| crystal | space group | system | functional | remark | result |
|---|---|---|---|---|---|
| SnSiAs₂ | P3m1, trigonal | - | PBEsol | - | density of states within about 0.2 eV of the Fermi level 0.404 states/eV per atom; mean Fermi velocity 5.660 10⁵ m/s |
| Ga₄Al₃As₇ | Cm, monoclinic | Cm atomic arrangement with 43% mixed pairs | r2SCAN | - | formation energy -0.53 eV per atom |
| In4BAsSb4 | R-3m | - | PBEsol | - | formation energy 0.23 eV per atom |
| TaRuNiAl | P4mm, tetragonal | - | PBEsol | - | elastic Debye temperature 328.8 K |
| MnFePtNi₉ | Amm2, orthorhombic | - | PET-OMat-S (machine-learned potential) | without LO-TO splitting | highest zone-center phonon 274 cm⁻¹ |
| Ge₃Sn | R3m, rhombohedral | - | r2SCAN | - | formation energy 0.05 eV per atom |
| TaNbO₅ | C2/m, monoclinic | P = 6 GPa | PBEsol | - | lattice constant a 7.605 Å; lattice constant b 7.638 Å; lattice constant c 6.810 Å; density 6.275 g/cm³; mean distance to the nearest neighbour 1.903 Å; shortest distance from O to its first shell of neighbours 1.873 Å |
| hexagonal Rb₃Sb | P6₃/mmc, hexagonal | - | CHGNet 0.3.0 (machine-learned potential) | - | volume 50.2 Å³ per atom |